rev-vdW-DF2 predicts that rhombohedral dipotassium oxide [R-3m, No. 166] has a calculated band gap of 0.92 eV.
vdW-DF-cx gives orthorhombic GeSiTi2 [Pmmm, No. 47] a formation enthalpy of -0.55 eV atom⁻¹.
PET-MAD-S 1.6 (machine-learned potential) gives monoclinic AsNaTl [C2/m, No. 12] a mean atomic volume of 26.3 Å^3/atom.
DFT-HSE06 predicts that IrCoNi2Al4 [I4mm] has a formation enthalpy of -0.73 eV atom⁻¹.
DFT-PBEsol gives CaFeOTe [Cmcm] a hole effective mass (harmonic mean over directions) of 1.940 m0 and a highest spin magnetic moment among all atomic sites of 3.115 μB.
r2SCAN+D3(BJ) gives trigonal MgSeTe5Zn5 [P3m1, No. 156] (remark: doubtful: it includes the strain energy of another functional's geometry) a formation enthalpy of -0.68 eV atom⁻¹.
GLLB-SC gives tetragonal hafnia [P4_2/nmc, No. 137] (+1.6% axial strain in the [110] direction) (remark: doubtful) a hole effective mass (harmonic mean over directions) of 1.825 m0.
r2SCAN+rVV10 predicts that monoclinic AsS2SeTl3 [Cm, No. 8] has a mean atomic volume of 27.4 Å^3/atom.
DFT-HSE06 gives In2Ga2P3As [R3m] a calculated lowest direct bandgap of 1.271 eV.
DFT-HSE06 predicts that trigonal Cd4HgSe6Zn [P3m1, No. 156] has a calculated lowest direct bandgap of 1.137 eV.
DFT-PBEsol gives tetragonal IrMn [P4/mmm, No. 123] (+1.5% biaxial strain in (001), no Poisson relaxation) a net magnetic moment μ of 0.00 Bohr magnetons per atom.
DFT-PBEsol predicts that monoclinic AgAuLa4Si4 [Cm, No. 8] has a mean atomic volume of 23.3 Å^3/atom.
r2SCAN+rVV10 predicts that hexagonal GST [P-3m1, No. 164] (+3% shear, axes [1-100] and [0001]) has a mean distance to the closest neighbouring atom of 2.928 Å, a minimum first-shell distance around Sb of 2.993 Å and a longest Sb bond length in the first coordination shell of 3.168 Å.
SevenNet-l3i5 (machine-learned potential) gives rhombohedral Ge8Ir6MoW [R3, No. 146] a mean atomic volume of 15.2 Å^3/atom.
N12 predicts that tetragonal Co3Ti2Zr [P4/mmm, No. 123] (lattice parameters set to Hf2ZrCo3 values) has a density of states N(E) averaged over approximately EF ± 0.2 eV of 1.199 states/eV per atom, a spin polarisation near the Fermi level of -5.79 %, a highest spin magnetic moment among all atomic sites of 0.804 μB, a magnetocrystalline anisotropy energy (MAE, easy axis positive) of -0.009 meV/atom, a magnetocrystalline anisotropy energy per unit volume (positive values favor an easy axis) of -0.100 MJ/m³ and an atomic orbital magnetic moment (most magnetic element) of 0.041 μB.
DFT-HSE06 gives rhombohedral Ag3NbSe3Te [R3m, No. 160] a formation enthalpy of -0.51 eV atom⁻¹.